First-principles data

When a (001)-oriented surface of indium niobium molybdenum oxide (In4Nb7Mo5O24) (Cm, monoclinic) is calculated with r2SCAN, the surface energy γ is 0.1 J m⁻².